First-principles data

## melt-quenched amorphous InGaZnO₄ (quench rate 3 K/ps), In atom (bonded to 5 O; 3.83 Å from the defect) at an O vacancy (charge +2; the missing O was bonded to 3 In; nearest metals In at 2.3 Å, In at 2.6 Å, In at 2.7 Å, Ga at 2.8 Å and Ga at 3.1 Å)
DFT-r2SCAN results
remark: such values missed their lab check, which had only other elements; a learned potential made the glass
QCC C_Q for In-115: 314 MHz
quadrupolar asymmetry parameter ηQ: 0.26